Simulation summary

When a Ga vacancy with added 3 H near the interface of Si3N4 on the polar faces of Al0.25Ga0.75N (3.2 Å from interface 1 on the Al0.25Ga0.75N side, metal-face Al0.25Ga0.75N(0001) in contact with Si3N4) is calculated with HISS (remark: one site in one model; the same calculation in HSE06 missed its lab check), the transition level above valence band of Al0.25Ga0.75N (+1/0) is 1.15 eV.